Calculated properties

GeS, sheet
functional: HSE06 hybrid DFT
electron affinity: 3.07 eV

Si3C2Ge (C2221), (110) surface, 13.6 Å film
functional: DFT (PBE)
electron affinity: 4.01 eV

ZrO2 (Pca21), (100) surface, 10.5 Å film
functional: DFT (PBEsol)
electron affinity: 3.80 eV
measured: ZrO2 (phase not stated): electron affinity 2.07 eV

Li2AgSb (Cmcm), (100) surface, 4.0 Å film
functional: SCAN
electron affinity: 2.71 eV

MgCdZn2Te4 (Cm), (010) surface, 11.2 Å film
functional: DFT (PBE)
electron affinity: 3.71 eV

(001)-oriented rock-salt PbTe surface, slab thickness = 9.7 Å
functional: r2SCAN meta-GGA
electron affinity: 3.60 eV
measured: PbTe (Fm-3m): electron affinity 4.7 eV

ScGaN2 (P3m1), (11-20) surface, 8.5 Å film
functional: vdW-DF-C09
electron affinity: 2.50 eV

(100)-oriented Cd<sub>4</sub>HgTe<sub>5</sub> surface (No. 82), slab thickness = 20.5 Å
functional: DFT (PBEsol)
electron affinity: 4.50 eV